At the LDA level, a neutral Al-on-Y antisite in Y2Au3Al4Sn in P-4m2 (40-atom cell, from the pure elements) (remark: doubtful: it includes the strain energy of another functional's geometry) shows an energy of formation of 3.5 eV.

According to r²SCAN+SOC, Sc substituting for Nb (3-fold site) in Nb₃GaC₂ in P6₃/mmc (1 in 24) has a N(E) within ~0.4 eV of EF of 0.316 states/eV per atom.

At the r2SCAN level, Y6TaNbO14 in C2 shows an E_form of -3.7 eV atom⁻¹.

According to rVV10, CaSn2Br6 in C2/m has a lowest q = 0 optical phonon frequency ν_opt (minus sign if imaginary) of 10.84 cm-1.

According to r2SCAN, ZrCoZn in P-62m has an isotropic aggregate VP of 4.985 km s⁻¹, a shear sound speed (polycrystalline) of 2.120 km s⁻¹ and a Debye temperature (elastic) of 288.3 K.

According to LDA, the (110) surface of IrRhGe4 in I41/amd (4.2 Å film) has a calculated bandgap energy of 0.0 eV.

According to AM05, In substituting for Cd (site 3 of 6) in Cd₃SSe₂ in P3m1 (1 in 18) (remark: doubtful) has a total spin magnetic moment of the cell of 0.351 Bohr magnetons and a largest local magnetic moment (spin contribution) of 0.059 Bohr magnetons.

At the LDA level, Au substituting for Pt in Ti₂Pt₂InBi in Fdd2 (1 in 8) (remark: doubtful: the moment doesn't fit the electron count, so bands are partly filled on this k-mesh) shows a total spin magnetic moment of the cell of 0.503 Bohr magnetons and a largest local magnetic moment (spin contribution) of 0.184 Bohr magnetons.

At the HSE06 level, Pb substituting for In (next to 2 In and 8 Sb) in In6AsSb5 in P4mm (1 in 12) (remark: doubtful: it includes the strain energy of another functional's geometry) shows a substitution energy of 0.3 eV.

According to r²SCAN+D3(BJ), WSTe in Amm2 has a volumetric mass density of 8.900 g/cm^3, an average nearest-neighbor distance of 2.569 Å and a mean interatomic distance between tellurium and its 3 nearest neighbouring atoms of 2.693 Å.

According to SG4, the (101̄0) surface plane of Ba₂Au₆Ge₃ in P6̄2m (20.5 Å film) has a N(E) within ~0.2 eV of EF of 0.392 states/eV per atom.

According to HSE06, BeAg₂SnTe₄ in I4̄ has a volumetric mass density of 5.853 g/cm^3, an average nearest-neighbor distance of 2.580 Å, a lattice constant a of 6.348 Å, a length of lattice vector c of 12.02 Å and a ⟨dNN⟩ for Te of 2.451 Å.

According to PBEsol, a neutral Ta-on-W antisite (8-fold site) in TaW2Mo in P4mm (32-atom cell) has a N(E) within ~0.4 eV of EF of 0.449 states/eV per atom.

At the r2SCAN level, the (110) surface plane of CsCl-type NpAs (12.1 Å film) (remark: doubtful: it includes the strain energy of another functional's geometry) shows a surface energy γ of 0.6 J/m^2.

At the PBEsol+DMFT level, ZrMoO₄ in I4₁/amd shows a largest long-lived d-shell local moment in the paramagnetic state of 1.878 Bohr magnetons and a largest instantaneous d-electron local moment of 2.200 Bohr magnetons.

At the MACE-MPA-0 (machine-learned potential) level, a neutral vacant C site in CeC₃O₆H₃ in R3m (26-atom cell, from the pure elements) shows an energy of formation of 1.2 eV.